fergusonite LaNbO4 (C2/c) | HSE | electron complexity factor (HSE06): 1.2 | effective mass m* of electrons along the axis of smallest mass from the HSE06 hybrid functional: 0.89 m₀ | HSE06 electron effective mass along the heaviest direction: 2.06 m₀ | minimum vertical separation between the two lowest conduction bands near the CBM (HSE06): 0.12 eV | assured Fermi surface complexity factor for electrons from HSE06: 1.1 | assured conduction-band density of states effective mass at the HSE06 level: 1.32 m₀
BiTaO4 (Pnna) | HSE | electron complexity factor (HSE06): 1.8 | effective mass m* of electrons along the axis of smallest mass from the HSE06 hybrid functional: 1.14 m₀ | HSE06 electron effective mass along the heaviest direction: 4.50 m₀ | minimum vertical separation between the two lowest conduction bands near the CBM (HSE06): 0.15 eV | assured Fermi surface complexity factor for electrons from HSE06: 1.7 | assured conduction-band density of states effective mass at the HSE06 level: 2.17 m₀
BiGaO3 (Pcca) | HSE | electron complexity factor (HSE06): 1 | effective mass m* of electrons along the axis of smallest mass from the HSE06 hybrid functional: 0.36 m₀ | HSE06 electron effective mass along the heaviest direction: 0.43 m₀ | minimum vertical separation between the two lowest conduction bands near the CBM (HSE06): 1.46 eV | assured Fermi surface complexity factor for electrons from HSE06: 1 | assured conduction-band density of states effective mass at the HSE06 level: 0.38 m₀